DFT results

According to optB88-vdW//rev-vdW-DF2, the reaction Ni(cyclo[CCHCHCHCH])(NO)* → Ni(NO)* + cyclo[CCHCHCHCH]* on Ni(111) (remark: this method puts whole depositions too far uphill; a ligand is bound by another atom than usual) has a ΔE of reaction with adsorbates at infinite separation of 1.11 eV. At the r²SCAN+rVV10//rev-vdW-DF2 level, the reaction CH2C(O)CHCO* → CHC(O)CHCO* + H* on Co(0001) (remark: not checked against measurements) shows a ΔE of reaction with adsorbates at infinite separation of 0.56 eV. At the rev-vdW-DF2//r²SCAN+rVV10 level, the reaction OMe* + SiMe3(NMe2) → NMe2* + SiMe3(OMe) (SiMe3(NMe2) = (dimethylamino)trimethylsilane) on (101)-oriented α-cristobalite SiO₂ capped with 4.9 OCH₃ per nm² of surface (A = 1.63 nm² per cell) (remark: not checked against measurements) shows an energy of the adsorbed products relative to the separated reactants of -0.34 eV, an overall reaction energy, separated reactants to separated products of 0.06 eV and an E_des of the gaseous product of 0.40 eV. At the rev-vdW-DF2 level, Al(C₂H₅)I₂* → AlI₂* + C₂H₅* on Al-terminated Al₃Ta(110) (remark: this method puts whole depositions too far uphill) shows a ΔE of reaction with adsorbates at infinite separation of 0.45 eV. At the rev-vdW-DF2//r²SCAN+rVV10 level, the reaction BCl3 → BCl2* + Cl* on bare Si(100), with buckled dimers (p(2×2)) (1.18 nm² cell) (remark: not checked against measurements) shows an energy of the adsorbed products relative to the separated reactants of -2.16 eV. At the optB88-vdW//rev-vdW-DF2 level, the reaction PhEt* → cyclo[C(CHCH3)CHCHCHCHCH]* + H* on Mo(111) (PhEt: ethylbenzene) (remark: not checked against measurements) shows a ΔE of reaction with adsorbates at infinite separation of -0.57 eV. At the r²SCAN+rVV10 level, the reaction Mg-O + H2O → Mg-OH + H-O of one molecule with one Mg-O bond in amorphous phase of CaMgSi₂O₆ (at one 2.02 Å bond picked for a low transition state and for a low product, with the attacked Mg bonded to 5 O, and the leaving O to 1 Si, 1 Mg and 1 Ca at angles of 88° and 118° to the bond) (remark: this method missed its lab check on reaction energies; a learned potential made the glass; other bonds change too; the search is unsure in glasses with a metal; the attacked bond doesn't fully break; includes a lasting rearrangement of the glass) shows a ΔE_rxn (vs. free molecule + empty glass, negative = favourable) of -1.21 eV. According to rev-vdW-DF2, breakdown of CHNH already adsorbed on Al/Ir-terminated IrAl(110) into CH* and NH* (remark: not checked against measurements) has a ΔE of reaction with adsorbates at infinite separation of 0.29 eV. According to r²SCAN+rVV10//rev-vdW-DF2, dissociation of adsorbed SiHCl₃ into adsorbed SiCl₃ and an adsorbed H atom on Si-terminated PtSi(011) (axes b < a < c) (remark: not checked against measurements) has a ΔE of reaction with adsorbates at infinite separation of -1.62 eV. At the r²SCAN+rVV10//rev-vdW-DF2 level, Ta(CH₃)₃Cl₂* dissociation to Ta(CH₃)₃Cl* + Cl* over ε-TaN(10-11) with N termination (remark: this method puts whole depositions too far uphill) shows a ΔE of reaction with adsorbates at infinite separation of -1.46 eV. At the r²SCAN+rVV10 level, the reaction O-H* + MoO2Cl2 → O-MoO2Cl* + HCl on non-crystalline TiO₂ with 4.1 surface OH groups per square nanometer (A = 1.46 nm² per cell) (remark: not checked against measurements; one patch of a glass that a learned potential made) shows an energy of the adsorbed products relative to the separated reactants of -1.07 eV, an overall reaction energy, separated reactants to separated products of -0.60 eV and an E_des of the gaseous product of 0.47 eV. At the optB88-vdW//rev-vdW-DF2 level, the reaction Mo((CH3)3CN)2(CH3NCH2)(N(CH3)2)* → Mo((CH3)3CN)2(N(CH3)2)* + CH3NCH2* on Si-terminated hexagonal MoSi2(10-11) (remark: this method puts whole depositions too far uphill) shows a ΔE of reaction with adsorbates at infinite separation of -1.21 eV. According to optB88-vdW//rev-vdW-DF2, the surface reaction Ir(C₂H₄)₂_ads → Ir(C₂H₄)_ads + C₂H₄_ads over Ir(111) (remark: this method puts whole depositions too far uphill) has a ΔE of reaction with adsorbates at infinite separation of -0.24 eV. At the HSE06-D3(BJ)//r²SCAN+rVV10 level, the reaction Mo(cht)(CO)3 → Mo(cht)(CO)2* + CO (Mo(cht)(CO)3 = tricarbonyl(cycloheptatriene)molybdenum) at a full inhibitor layer of butanal (bound by butanal → C4H8O*; 0.9 per nm²) on amorphous Si3N4 with 4.3 NH2 and 4.3 NH per nm² (1.16 nm² cell) (remark: not checked against measurements; its edge-sharing tetrahedra may be unusually reactive; one patch of a glass that a learned potential made; the slab has a lower form) shows an energy of the adsorbed products relative to the separated reactants of -0.23 eV and an overall reaction energy, separated reactants to separated products of 0.03 eV. At the optB88-vdW//rev-vdW-DF2 level, HCN* → CH* + N* on the Al-terminated θ-CuAl₂(001) surface (remark: not checked against measurements; the surface itself rearranges) shows a ΔE of reaction with adsorbates at infinite separation of -1.47 eV. According to rev-vdW-DF2, decomposition of surface-bound CO to atomic C and O on the silicon-terminated (110) facet of Mo₅Si₃ (remark: not checked against measurements) has a ΔE of reaction with adsorbates at infinite separation of -0.18 eV. At the optB88-vdW//r²SCAN+rVV10 level, the reaction C6H13S* + H2O → HexSH + OH* at a full inhibitor layer of hexanethiol (bound by HexSH → C6H13S* + ½ H2; 6.1 per nm²) on clean (111) facet of Cu (A = 1.48 nm² per cell) (remark: r2SCAN+rVV10 missed its lab check on layers' densities and losses) shows an energy of the adsorbed products relative to the separated reactants of 1.14 eV, an overall reaction energy, separated reactants to separated products of 2.02 eV and an E_des of the gaseous product of 0.87 eV. At the RPBE//rev-vdW-DF2 level, the reaction CH3C(CH3)NC(CH3)N* → CH3C(CH2)NC(CH3)N* + H* on Al/Ni-terminated NiAl(110) (remark: not checked against measurements) shows a ΔE of reaction with adsorbates at infinite separation of 0.03 eV. According to RPBE//rev-vdW-DF2, H atom transfer from adsorbed NH₂ to the Si-terminated TaSi₂(10-12) surface, leaving NH* (remark: not checked against measurements; the surface itself rearranges) has a ΔE of reaction with adsorbates at infinite separation of -0.08 eV. At the optB88-vdW//rev-vdW-DF2 level, the reaction CH* → C* + H* on Si-terminated IrSi(011) (axes b < a < c) (remark: not checked against measurements) shows a ΔE of reaction with adsorbates at infinite separation of 0.80 eV. At the optB88-vdW//rev-vdW-DF2 level, the reaction Ru(PhEt)(chd)* + O* → Ru(PhEt)* + cyclo[CH(O)CH2CH2CHCHCH]* on Ru(10-15) (PhEt: ethylbenzene, chd: 1,3-cyclohexadiene) (remark: this method puts whole depositions too far uphill; a bond is so stretched that an adsorbate may be little more than its pieces) shows a ΔE of reaction with adsorbates at infinite separation of 0.45 eV. At the r²SCAN on r²SCAN+rVV10 geometries level, the reaction Hf-O + HF → Hf-F + H-O of one molecule with one Hf-O bond in amorphous HfO2 (at one 2.25 Å bond picked as typical, with the attacked Hf bonded to 7 O, and the leaving O to 4 Hf at angles of 94°, 102° and 125° to the bond) (remark: the same calculation in r2SCAN+rVV10 missed its lab check on reaction energies; a learned potential made the glass; other bonds change too; the search is unsure in glasses with a metal; the molecule splits at another bond first) shows a ΔE_rxn (vs. free molecule + empty glass, negative = favourable) of -0.20 eV. According to RPBE//r²SCAN+rVV10, the ligand transfer O* + SOCl2 → O-SOCl* + Cl*, which hands Cl to a top Mo atom (originally bonded to 6 O) on bare α-MoO3(010) (1.29 nm² cell) (remark: not checked against measurements; the ligand ends on another atom; the slab may be too thin) has a minimum ΔE_rxn over the sites sampled (separated reactants → product) of 1.73 eV. According to r²SCAN+rVV10//rev-vdW-DF2, the reaction N2* → 2 N* on Si-terminated C54-TiSi2(111) (remark: not checked against measurements) has a ΔE of reaction with adsorbates at infinite separation of -2.16 eV. According to RPBE//r²SCAN+rVV10, the reaction MoO2Cl2 → MoO2Cl* + Cl* on clean (110) facet of W (A = 1.13 nm² per cell) (remark: not checked against measurements) has a reaction energy to the adsorbed products relative to the separated reactants (annealed surface) of -3.40 eV. According to RPBE//rev-vdW-DF2, the elementary step CH₃N* → CH₃* + N* at the Ni/Si-terminated (111) surface of NiSi (remark: not checked against measurements) has a ΔE of reaction with adsorbates at infinite separation of -0.49 eV. At the optB88-vdW//rev-vdW-DF2 level, the reaction Ti(N(CH3)2)2(NH3)Cl* → Ti(N(CH3)2)2(NH3)* + Cl* on N/Ti-terminated TiN(100) (remark: this method puts whole depositions too far uphill) shows a ΔE of reaction with adsorbates at infinite separation of 0.73 eV. According to rev-vdW-DF2, SiIN(CH₃)₂* dissociation to N(CH₃)₂* and SiI* on the Si termination of ZrSi₂(021) (c < a < b setting) (remark: not checked against measurements) has a ΔE of reaction with adsorbates at infinite separation of -0.77 eV. According to HSE06-D3(BJ)//r²SCAN+rVV10, the reaction SiCl2(g) + Cl* → SiCl3* (insertion in a surface bond) at a surface Sn atom next to Ge on Cl-covered Ge(001)-2×1 (2.56 nm² cell) (remark: not checked against measurements) has a reaction energy relative to the separated reactants of -2.25 eV. According to r²SCAN on r²SCAN+rVV10 geometries, the reaction Si-Si + HF → Si-F + H-Si of one molecule with one Si-Si bond in a-SiOₓ (x = 1.75, Si₄₀O₇₀ model) (for cleavage of one 2.29 Å bond chosen for its low TS energy, with attack on Si bound to 3 O and 1 Si, the leaving-group Si joined to 3 O and 1 Si at 100°, 109° and 120° to the cleaved bond) (remark: the same calculation in r2SCAN+rVV10 missed its lab check on reaction energies; the glass is a bond-switching model) has a ΔE_rxn (vs. free molecule + empty glass, negative = favourable) of -1.06 eV. According to r²SCAN+rVV10, the etch step *TiCl + *Cl → TiCl2(g) (the Ti is an adatom, and takes Cl from the terrace) on Ti(0001) with 3.4 Cl per nm² on its terrace (1.19 nm² cell) (remark: not checked against measurements; r2SCAN+rVV10's magnetism here may be an artefact; the open-shell product is less sure) has a ΔE_rxn (to separated products) of 4.55 eV, a desorption energy of the volatile product of 4.55 eV and a desorption energy of the gas-phase product from its most stable adsorbed configuration found of 4.70 eV. According to HSE06-D3(BJ)//r²SCAN+rVV10, the reaction Si-H* + GeH4 → Si-GeH3* + H2 on H-terminated Si₀.₅Ge₀.₅(100)-(2×1) (one H per dimer atom) (A = 1.22 nm² per cell) (remark: not checked against measurements; one random arrangement of the alloy; other bonds change too) has an energy of the adsorbed products relative to the separated reactants of -0.46 eV, an overall reaction energy, separated reactants to separated products of -0.42 eV and an E_des of the gaseous product of 0.05 eV.